Simulation summary

According to PBEsol ΔSCF on HSE06 geometries, an O atom (bonded to 2 Hf at 1.94 to 1.98 Å with an angle of 165°; 3.3 Å from the defect's centre; 2.3 Å into the amorphous HfO2 from the interface) at a Ge dangling bond (backed by two Ge and one O) with added F (charge 0; 0.2 Å into the amorphous HfO2 from the interface) in a stack of HfO2 on Ge(001) (remark: atoms' shifts narrowly missed their lab check; one small model of the interface) has a defect-induced shift in the O 1s binding energy of the same atom of -0.20 eV, an O 1s initial-state shift referenced to the same atom without the defect of -0.30 eV and an O 1s chemical shift due to final-state effects, relative to the same atom in the defect-free system of 0.10 eV.
At the rev-vdW-DF2//r2SCAN+rVV10 level, the reaction GaCl(g) → GaCl* (adsorption of a growth species) on clean Si(111)-2×2 with adatoms (1.54 nm² cell) (remark: not checked against measurements; a bond of the slab itself opens) shows an energy of adsorption (negative when energetically favourable) of -1.03 eV.